Calculated properties

When an O atom (bonded to 2 In, 1 Ga and 1 Zn; 3.13 Å from the defect) at an O vacancy holding one H (charge +1; as H on metal; the missing O was bonded to 2 In and 1 Zn; nearest metals In at 1.9 Å, In at 2.0 Å, In at 3.2 Å, Zn at 3.4 Å and In at 3.4 Å) in low-density a-InGaZnO4 (ρ = 5.53 g/cm³) is calculated with r2SCAN (remark: not checked against measurements; a learned potential made the glass; includes a lasting rearrangement of the glass; without the cell's charged background, about 0.2 eV higher per unit of positive charge; with the core hole its sign may differ), the initial-state O 1s core-level binding energy shift relative to the O average in the defect-free film is 0.32 eV and the initial-state contribution to the O 1s binding energy shift, referenced to the same atom with no defect present is -0.32 eV.
When an O atom (bonded to 1 In, 2 Ga and 1 Zn; to 1 In and 2 Ga without the defect; 3.94 Å from the defect) at an O vacancy (charge +2; the missing O was bonded to 3 In; nearest metals In at 2.3 Å, In at 2.5 Å, In at 2.7 Å, Ga at 3.3 Å and Ga at 3.9 Å) in amorphous oxide with a metal composition of In:Ga:Zn = 1:2:1 is calculated with r2SCAN (remark: not checked against measurements; a learned potential made the glass; without the cell's charged background, about 0.2 eV higher per unit of positive charge; with the core hole its sign may differ), the initial-state O 1s core-level binding energy shift relative to the O average in the defect-free film is 0.15 eV and the initial-state contribution to the O 1s binding energy shift, referenced to the same atom with no defect present is 0.00 eV.
When an O atom (neighbours In at 2.03 Å (which has 5 O), In at 2.05 Å (6 O), In at 2.08 Å (6 O)) in amorphous oxide with a metal composition of In:Ga:Zn = 3:1:2 (melt-quench model no. 3, without defects) is calculated with r2SCAN (remark: not checked against measurements; a learned potential made the glass), the initial-state O 1s core-level binding energy shift relative to the O average in the defect-free film is -0.24 eV.
We ran r2SCAN on an O atom (bonded to 1 Ga and 3 Zn; 3.12 Å from the defect) at interstitial H (charge +1; as a hydroxyl; nearest metals Zn at 2.5 Å, Zn at 2.7 Å, Zn at 2.8 Å, Ga at 2.8 Å and Ga at 3.1 Å) in amorphous Ga-Zn-O with Ga:Zn = 1:2 (remark: not checked against measurements; a learned potential made the glass; includes a lasting rearrangement of the glass; without the cell's charged background, about 0.2 eV higher per unit of positive charge; with the core hole its sign may differ) and found that its initial-state O 1s core-level binding energy shift relative to the O average in the defect-free film is -0.16 eV and its initial-state contribution to the O 1s binding energy shift, referenced to the same atom with no defect present is 0.28 eV.
When an O atom (bonded to 3 In and 1 Zn; to 2 In, 1 Ga and 1 Zn without the defect; 2.71 Å from the defect) at an O vacancy (charge +2; the missing O was bonded to 3 In and 1 Zn; nearest metals In at 2.2 Å, In at 2.2 Å, In at 2.4 Å, Zn at 2.9 Å and In at 3.6 Å) in amorphous oxide with a metal composition of In:Ga:Zn = 2:1:1 is calculated with r2SCAN (remark: not checked against measurements; a learned potential made the glass; includes a lasting rearrangement of the glass; without the cell's charged background, about 0.2 eV higher per unit of positive charge; with the core hole its sign may differ), the initial-state O 1s core-level binding energy shift relative to the O average in the defect-free film is 0.03 eV and the initial-state contribution to the O 1s binding energy shift, referenced to the same atom with no defect present is -0.35 eV.